{"compound": "Si2GeO6", "space_group": "C2", "system": "(001) in-plane biaxial strain of +2.4%", "method": "GLLB-SC", "remark": "doubtful", "mh* (harmonic average over directions) [m₀]": 3.917}
{"compound": "BiIn3O6", "space_group": "R3", "method": "PBEsol", "mh* (harmonic average over directions) [m₀]": 2.227}
{"compound": "Bi2Sb2SeTe5", "space_group": "Pm", "method": "PBE", "mh* (harmonic average over directions) [m₀]": 0.260}
{"compound": "Al2YLaO6", "space_group": "R32", "system": "uniaxial [11-20] strain of +1.2%", "method": "PBEsol", "remark": "doubtful: the cells may differ in a second way, such as a distortion that only some of them made, so their differences needn't come from the stated change", "mh* (harmonic average over directions) [m₀]": 1.024, "strain energy Es [meV atom⁻¹]": 0.414}
{"compound": "zinc metastannate", "space_group": "C2/m", "system": "uniaxial [010] strain of +1%", "method": "PBEsol", "remark": "doubtful", "mh* (harmonic average over directions) [m₀]": 2.829}
{"compound": "MoHfNa2O6", "space_group": "R3", "system": "ε = +1.5% along [1-100], all other strain components zero", "method": "PBEsol", "remark": "doubtful", "mh* (harmonic average over directions) [m₀]": 2.889}
{"compound": "Mg3SSe2", "space_group": "P3m1", "method": "LDA", "mh* (harmonic average over directions) [m₀]": 0.525}
{"compound": "Al3Ga3In2N8", "space_group": "Pm", "method": "PBEsol", "mh* (harmonic average over directions) [m₀]": 0.609}
{"compound": "BaLaAlO4", "space_group": "I4mm", "method": "r²SCAN", "remark": "doubtful", "mh* (harmonic average over directions) [m₀]": 1.274}
{"compound": "TaSbO5", "space_group": "P2/m", "system": "(001) in-plane biaxial strain of +2.4%", "method": "PBE", "remark": "doubtful: the gap is so narrow that the bands may be inverted", "mh* (harmonic average over directions) [m₀]": 1.814}
{"compound": "GaAl5N6", "space_group": "P4/mmm", "system": "fixed Al5InN6 cell", "method": "r²SCAN", "remark": "doubtful", "mh* (harmonic average over directions) [m₀]": 0.555}
{"compound": "AlBiSc2O6", "space_group": "R3", "method": "MS2", "mh* (harmonic average over directions) [m₀]": 2.472}
{"compound": "Ti3HfO8", "space_group": "P2", "system": "(001) in-plane biaxial strain of +1%", "method": "PBEsol", "mh* (harmonic average over directions) [m₀]": 1.813, "strain energy Es [meV atom⁻¹]": 2.010, "mean in-plane stress (negative in compression) [GPa]": 3.283}
{"compound": "hafnium titanate", "space_group": "I-4m2", "system": "[110]–[001] shear strain: +1.5%", "method": "rSCAN", "remark": "doubtful", "mh* (harmonic average over directions) [m₀]": 2.598}
{"compound": "Mg2GeO2Se2", "space_group": "Cm", "method": "vdW-DF-C09", "mh* (harmonic average over directions) [m₀]": 1.234}
{"compound": "Ga5P4As", "space_group": "Imm2", "method": "RPBE", "mh* (harmonic average over directions) [m₀]": 0.192}